Simulation summary

intermetallic ScHfFeNi in No. 99 was studied in r2SCAN meta-GGA, where its ⟨q_Bader⟩(Sc) equals 1.45 e, its ⟨q_Bader⟩(Hf) equals 1.31 e, its ⟨q_Bader⟩(Fe) equals -1.36 e and its ⟨q_Bader⟩(Ni) equals -1.40 e.

Within r2SCAN+rVV10, strontium thorium sulfide (Sr2ThS4) in No. 55 is found to have a ⟨q_Bader⟩(Sr) of 1.54 e, a ⟨q_Bader⟩(Th) of 2.39 e and a ⟨q_Bader⟩(S) of -1.37 e.

intermetallic PtAu2In2Bi2 in No. 12 was studied in r2SCAN+rVV10, where its ⟨q_Bader⟩(Pt) equals -0.92 e, its ⟨q_Bader⟩(Au) equals -0.69 e, its ⟨q_Bader⟩(In) equals 0.75 e and its ⟨q_Bader⟩(Bi) equals 0.40 e.

Within r2SCAN meta-GGA, calcium palladium copper arsenide (Ca2PdCu3As4) in No. 115 is found to have a ⟨q_Bader⟩(Ca) of 1.45 e, a ⟨q_Bader⟩(Pd) of -0.40 e, a ⟨q_Bader⟩(Cu) of 0.04 e and a ⟨q_Bader⟩(As) of -0.65 e.

Within r2SCAN+rVV10, Ba4PtSBr2 in P2/m is found to have a ⟨q_Bader⟩(Ba) of 1.30 e, a ⟨q_Bader⟩(Pt) of -1.95 e, a ⟨q_Bader⟩(S) of -1.50 e and a ⟨q_Bader⟩(Br) of -0.88 e.

Within r2SCAN+rVV10, TlAuI2Cl2 in C2/c is found to have a ⟨q_Bader⟩(Tl) of 0.72 e, a ⟨q_Bader⟩(Au) of 0.45 e, a ⟨q_Bader⟩(I) of -0.14 e and a ⟨q_Bader⟩(Cl) of -0.44 e.

Within r2SCAN meta-GGA, intermetallic La3Au4Ga7 in No. 12 is found to have a ⟨q_Bader⟩(La) of 1.55 e, a ⟨q_Bader⟩(Au) of -1.21 e and a ⟨q_Bader⟩(Ga) of 0.03 e.

lithium osmium oxide (Li8OsO6) in No. 2 was studied in r2SCAN meta-GGA, where its ⟨q_Bader⟩(Li) equals 0.88 e, its ⟨q_Bader⟩(Os) equals 1.84 e and its ⟨q_Bader⟩(O) equals -1.48 e.